First-principles data

According to r2SCAN, Sn2NiMgLa(100) (P4/nmm) (top layer Sn2NiMgLa, then Sn2NiMgLa) has a surface energy of 1.05 J/m2.
At the r2SCAN level, Pt5Fe(010) (Cmmm) (top layer 2 Pt, then FePt) shows a surface energy of 1.87 J/m2.
According to r2SCAN, In2CuBa8(010) (C2/m) (top layer In2CuBa8, then In2CuBa8) has a surface energy of 0.42 J/m2.
At the r²SCAN+rVV10 level, anti-Ruddlesden–Popper Ba4As2O(001) (top layer Ba, then As) shows a surface energy of 0.51 J/m2.
At the r²SCAN+rVV10 level, the (201) surface of La4AsP3 (Cmmm) (ending in La4AsP3 over La4AsP3) shows a surface energy of 0.80 J/m2.
According to r²SCAN+rVV10, GdRbTe4(001) (P4/nbm) (top layer a half-occupied layer of Rb, then 2 Te) (remark: The ionisation energy lies outside the usual range, so it may be wrong) has a surface energy of 0.37 J/m2.
According to r2SCAN, alpha-potassium gadolinium tungstate(11-1) (top layer O, then K) has a surface energy of 0.61 J/m2.
At the r2SCAN level, Ni2SrP2(103) (I4/mmm) (top layer Ni, then P) shows a surface energy of 0.75 J/m2.
At the r²SCAN+U level, the (10-4) surface of V(CO3)2 (vanadium(IV) carbonate) (P21/c) (top layer O, then O and O) shows a surface energy of 0.41 J/m2.
At the r²SCAN+rVV10 level, TmRbS2(10-14) (R-3m) (top layer S, then RbTm) shows a surface energy of 0.53 J/m2.
According to r2SCAN, the (10-1) surface of Lu6Ge4O17 (P2/c) (ending in O (out of LuO3) over O, Ge, Lu, 2 O, LuO2 (out of LuO3) and LuO) has a surface energy of 1.32 J/m2.
According to r2SCAN, TiMgSc2(101) (P4/mmm) (top layer a half-occupied layer of Ti, then Sc) has a surface energy of 1.37 J/m2.
According to r2SCAN, the (10-1) surface of Magnéli phase V5O9 (P-1) (ending in O over O, O and 2 V) has a surface energy of 1.11 J/m2.
At the r2SCAN level, Y5CaSe6(001) (C2/m) (top layer a half-occupied layer of CaY2, then 3 Se) shows a surface energy of 0.98 J/m2.
At the r2SCAN level, the (011) surface of SrAg2 (Imma) (ending in Ag over SrAg) shows a surface energy of 0.66 J/m2.
According to r2SCAN, the (100) surface of La2Zr2O7 (Cmc21) (ending in La2Zr2O7 over La2Zr2O7) has a surface energy of 1.14 J/m2.
At the r2SCAN level, Pd2Ni3(10-11) (R-3m) (top layer Ni, then Pd, Ni and Pd) shows a surface energy of 1.83 J/m2.
At the r²SCAN+rVV10 level, C13H13AgN4O3S(010) (P-1) (top layer H, then 2 H and C) shows a surface energy of 0.13 J/m2.
At the r2SCAN level, the (100) surface of MnFeSi2 (P21) (ending in FeSi over Si) shows a surface energy of 1.94 J/m2.
According to r2SCAN, the (110) surface of Nd4MgIr (F-43m) (ending in Mg over Ir, 5 Nd and Nd6Mg2Ir2) has a surface energy of 1.05 J/m2.
According to r2SCAN, the (10-11) surface of Sr3LaRhO6 (R-3c) (ending in half a plane of Rh over O) has a surface energy of 1.33 J/m2.
At the r²SCAN+rVV10 level, SnCa2Se3(011) (Immm) (top layer a half-occupied layer of Sn, then Se) shows a surface energy of 0.52 J/m2.
According to r2SCAN, the (100) surface of InPS4 (I-4) (ending in S over S and InP) has a surface energy of 0.32 J/m2.
At the r2SCAN level, the (021) surface of MgNi2O3(O2) (Cmcm) (ending in half a plane of Ni over half a plane of Mg, half a plane of O, half a plane of O, half a plane of O, half a plane of O, half a plane of Mg, half a plane of Ni and O) shows a surface energy of 0.61 J/m2.